Mg₂IrCuO₆ in R3, Ni-for-Cu substitution (Ni_Cu), 1 out of 4 by hybrid DFT (HSE06) (remark: doubtful: the cells may be in different spin or electronic states, so their differences needn't come from the stated change) -> energy of substitution -7.8 eV
EuFe4Al8 in I4/mmm by DFT (r2SCAN) -> density of states within about 0.4 eV of the Fermi energy 0.802 states/eV per atom, spin polarization near E_F 17.08 %, maximum spin magnetic moment on a single atom 6.643 Bohr magnetons
Co₂Ni₇, (112̄0) thin film, approximately 8 Å thick, {211} in cubic notation, with aluminum replacing the outermost nickel by hybrid DFT (HSE06) -> density of states within about 0.2 eV of the Fermi energy 0.245 states/eV per atom, spin polarization near E_F -14.34 %, maximum spin magnetic moment on a single atom 2.054 Bohr magnetons
PtGaSi in P4/nmm, neutral Si vacancy (V_Si), simulation box of 24 atoms by hybrid DFT (HSE06) -> density of states within about 0.4 eV of the Fermi energy 0.328 states/eV per atom
Ge₄C in R3̄m, Sb-for-Ge substitution (Sb_Ge) (site 3 of 4), 1 out of 24 by DFT-PBEsol -> density of states within about 0.4 eV of the Fermi energy 0.167 states/eV per atom
ZrTaC2 in R-3m by HSE03 -> density of states within about 0.4 eV of the Fermi energy 0.218 states/eV per atom
CaLaGaS₄ in P2₁/m by WC -> CBM effective mass 0.51 m_e
D019 Fe₃Ga by GAM -> net magnetic moment μ 1.8 μ_B/atom
Ca2NH in R-3m, (11-20) surface, 10.6 Å film by GW (G0W0 from r2SCAN) -> calculated E_g 2.4 eV
Rh4Co in I4/m, (110) surface, 4.2 Å film by DFT-PBEsol -> density of states within about 0.2 eV of the Fermi energy 2.054 states/eV per atom, spin polarization near E_F -6.14 %, maximum spin magnetic moment on a single atom 1.939 Bohr magnetons
Co₃Cu₂Al₂ (112̄0) surface in R3m, film thickness 5.2 Å by DFT (r2SCAN) -> surface energy 1.6 J m-2
LiMgH₃ in R3̄ by DFT (r2SCAN) -> unit-cell edge length a 4.966 Å, c-axis lattice parameter 13.33 Å
NiAg₄Al₅ in Pm, In-for-Al substitution (In_Al) (site 1 of 5), 1 out of 20 by DFT-PBEsol -> energy of substitution 0.5 eV
Mg₂Sc₂Ir₄B (101) surface in I4/mmm, film thickness 4.7 Å by DFT (r2SCAN) -> surface energy 1.7 J m-2
Au₆Ag₂Ge (010) surface in Cmmm, film thickness 21.1 Å by r2SCAN+SOC -> surface energy 1.0 J m-2
MgMnPd₁₄ in P4/mmm, neutral Pd vacancy (V_Pd) (site 2 of 5), simulation box of 32 atoms by DFT (r2SCAN) -> density of states within about 0.4 eV of the Fermi energy 0.985 states/eV per atom, spin polarization near E_F -15.90 %, M_tot per cell 15.19 Bohr magnetons, maximum spin magnetic moment on a single atom 4.278 Bohr magnetons
CdZn₂SeTe₂ (100) surface in I4̄m2, film thickness 4.3 Å by r2SCAN+D4 -> ionization potential 5.4 eV
ZrCuAl2 in P4/mmm by SG4 -> density of states within about 0.4 eV of the Fermi energy 0.408 states/eV per atom
La₈AsP₃Te₄ in R3̄m, neutral As antisite on the Te site (As_Te) (site 2 of 2), simulation box of 32 atoms by optPBE-vdW -> density of states within about 0.4 eV of the Fermi energy 0.440 states/eV per atom
Hf₂Zr₂WC₅ in R3m by DFT (r2SCAN) -> density of states within about 0.4 eV of the Fermi energy 0.201 states/eV per atom
MgRh₄Ge₆ in I4̄2m by DFT-PBEsol -> lowest optical-branch frequency at the BZ center (negative for an imaginary mode) 94.15 cm^-1
V₈Ir (100) surface in I4/mmm, film thickness 8.9 Å by hybrid DFT (HSE06) -> calculated E_g 0.0 eV
Hf₄NbCN₄ in R3m, neutral Hf vacancy (V_Hf) (site 4 of 4), 30-atom cell, chemical potentials of the pure elements by DFT-PBEsol (remark: doubtful: it relaxed to a cell whose proportions differ from the given one's by over 8%) -> defect formation enthalpy ΔH_f 2.5 eV
Mn₂AlO₆ in P3̄1m by PBEsol+DMFT -> calculated E_g 0.0 eV